WRe2S6, 2D slab by DFT-LDA (remark: doubtful: the smearing may have much effect on the result) → net magnetic moment μ 0.00 μB/atom
MoFePtNi (space group P4mm), (110) facet, t_film = 5.7 Å by DFT (PBE) → net magnetic moment μ 0.81 μB/atom